a-InZnO (In:Zn = 5:1), In atom (with a share of the trapped electrons; neighbours O at 2.11, 2.17, 2.24, 2.26 and 2.34 Å; nearest metal In at 2.91 Å; 2.42 Å from the defect) at an O vacancy holding one H (charge -1; as H on metal; the missing O was bonded to 4 In; nearest metals In at 2.0 Å, In at 2.2 Å, In at 2.3 Å, In at 2.4 Å and Zn at 3.3 Å)
functional: DFT-r2SCAN
remark: not checked against measurements; a learned potential made the glass; it may ionize in a larger cell; metals trap two of the electrons, and in HSE06 such forms are almost never as stable as charge +1; without the cell's charged background, about 0.2 eV higher per unit of positive charge; with the core hole its sign may differ
initial-state indium 1s core-electron binding energy minus its mean value in the film without defects: 0.06 eV
initial-state In 1s core-level binding energy shift relative to the same atom in the defect-free structure: 0.06 eV

amorphous In-Ga-Zn oxide (In:Ga:Zn = 3:2:1), In atom (bonded to 5 O; 3.27 Å from the defect) at an O vacancy (charge +2; the missing O was bonded to 1 In, 2 Ga and 1 Zn; nearest metals In at 2.3 Å, Zn at 2.4 Å, Ga at 2.6 Å, Ga at 2.7 Å and Ga at 3.1 Å)
functional: DFT-r2SCAN
remark: not checked against measurements; a learned potential made the glass; without the cell's charged background, about 0.2 eV higher per unit of positive charge; with the core hole its sign may differ
initial-state indium 1s core-electron binding energy minus its mean value in the film without defects: 0.25 eV
initial-state In 1s core-level binding energy shift relative to the same atom in the defect-free structure: -0.20 eV

a-InGaO (In:Ga = 2:1), In atom (bonded to 6 O; 3.88 Å from the defect) at an O vacancy (charge 0; the missing O was bonded to 1 In and 2 Ga; nearest metals Ga at 1.5 Å, In at 2.1 Å, Ga at 2.1 Å, In at 3.0 Å and In at 3.5 Å)
functional: DFT-r2SCAN
remark: not checked against measurements; a learned potential made the glass; with the core hole its sign may differ
initial-state indium 1s core-electron binding energy minus its mean value in the film without defects: 0.23 eV
initial-state In 1s core-level binding energy shift relative to the same atom in the defect-free structure: 0.06 eV

amorphous In-Ga-Zn-O (In:Ga:Zn = 3:1:2), In atom (bonded to 6 O; 2.78 Å from the defect) at an O vacancy holding two H (charge +2; as one H on metal and a hydroxyl; the missing O was bonded to 4 In; nearest metals In at 2.1 Å, In at 2.3 Å, In at 2.3 Å, In at 2.6 Å and Ga at 3.5 Å)
functional: DFT-r2SCAN
remark: not checked against measurements; a learned potential made the glass; without the cell's charged background, about 0.2 eV higher per unit of positive charge; with the core hole its sign may differ
initial-state indium 1s core-electron binding energy minus its mean value in the film without defects: 0.56 eV
initial-state In 1s core-level binding energy shift relative to the same atom in the defect-free structure: 0.26 eV

amorphous In-Ga-Zn-O (In:Ga:Zn = 2:3:1), In atom (neighbours O at 2.12, 2.14, 2.15, 2.19, 2.29 and 2.45 Å; nearest metal Ga at 3.16 Å; 2.88 Å from the defect) at interstitial H (charge +1; as a hydroxyl; nearest metals Ga at 2.5 Å, Zn at 2.6 Å, Zn at 2.8 Å, In at 2.9 Å and In at 2.9 Å)
functional: DFT-r2SCAN
remark: not checked against measurements; a learned potential made the glass; without the cell's charged background, about 0.2 eV higher per unit of positive charge; with the core hole its sign may differ
initial-state indium 1s core-electron binding energy minus its mean value in the film without defects: 0.24 eV
initial-state In 1s core-level binding energy shift relative to the same atom in the defect-free structure: 0.31 eV

a-InGaO (In:Ga = 1:1), In atom (bonded to 6 O; 2.48 Å from the defect) at an O vacancy (charge +2; the missing O was bonded to 3 In and 1 Ga; nearest metals In at 2.0 Å, In at 2.1 Å, Ga at 2.3 Å, In at 2.5 Å and Ga at 3.3 Å)
functional: DFT-r2SCAN
remark: not checked against measurements; a learned potential made the glass; without the cell's charged background, about 0.2 eV higher per unit of positive charge; with the core hole its sign may differ
initial-state indium 1s core-electron binding energy minus its mean value in the film without defects: 0.00 eV
initial-state In 1s core-level binding energy shift relative to the same atom in the defect-free structure: 0.53 eV

amorphous In2O3, In atom (bonded to 5 O; 3.42 Å from the defect) at an O vacancy (charge 0; the missing O was bonded to 4 In; nearest metals In at 1.7 Å, In at 2.0 Å, In at 2.3 Å, In at 2.7 Å and In at 3.4 Å)
functional: DFT-r2SCAN
remark: not checked against measurements; a learned potential made the glass; with the core hole its sign may differ
initial-state indium 1s core-electron binding energy minus its mean value in the film without defects: 0.37 eV
initial-state In 1s core-level binding energy shift relative to the same atom in the defect-free structure: 0.10 eV

amorphous In-Zn oxide (In:Zn = 1:1), In atom (bonded to 6 O; 3.44 Å from the defect) at interstitial H (charge +1; as a hydroxyl; nearest metals Zn at 2.5 Å, Zn at 2.5 Å, In at 2.6 Å, Zn at 2.9 Å and Zn at 2.9 Å)
functional: DFT-r2SCAN
remark: not checked against measurements; a learned potential made the glass; without the cell's charged background, about 0.2 eV higher per unit of positive charge; with the core hole its sign may differ
initial-state indium 1s core-electron binding energy minus its mean value in the film without defects: 0.04 eV
initial-state In 1s core-level binding energy shift relative to the same atom in the defect-free structure: 0.15 eV

amorphous In-Ga-Zn oxide (In:Ga:Zn = 5:1:3), In atom (bonded to 5 O; to 6 O without the defect; 2.47 Å from the defect) at an O vacancy (charge +2; the missing O was bonded to 3 In and 1 Zn; nearest metals Zn at 2.1 Å, In at 2.5 Å, In at 2.6 Å, In at 2.8 Å and Zn at 3.1 Å)
functional: DFT-r2SCAN
remark: not checked against measurements; a learned potential made the glass; includes a lasting rearrangement of the glass; without the cell's charged background, about 0.2 eV higher per unit of positive charge; with the core hole its sign may differ
initial-state indium 1s core-electron binding energy minus its mean value in the film without defects: 0.32 eV
initial-state In 1s core-level binding energy shift relative to the same atom in the defect-free structure: 0.21 eV

a-InGaO (In:Ga = 3:1), In atom (bonded to 5 O; to 6 O without the defect; 3.20 Å from the defect) at interstitial H (charge +1; as a hydroxyl; nearest metals Ga at 2.5 Å, In at 2.5 Å, In at 2.6 Å, In at 2.6 Å and In at 3.1 Å)
functional: DFT-r2SCAN
remark: not checked against measurements; a learned potential made the glass; without the cell's charged background, about 0.2 eV higher per unit of positive charge; with the core hole its sign may differ
initial-state indium 1s core-electron binding energy minus its mean value in the film without defects: -0.24 eV
initial-state In 1s core-level binding energy shift relative to the same atom in the defect-free structure: -0.05 eV